formula, symmetry, functional, bulk modulus B [GPa]
Ti3WZr2, #166, PET-OMat-S (machine-learned potential), 112